tetragonal LiMg₂AlO₄ [I4̄2m] was studied in r²SCAN+D3(BJ)-ATM (remark: doubtful), where its directional harmonic mean hole mass ⟨1/mh*⟩⁻¹ equals 3.669 m0.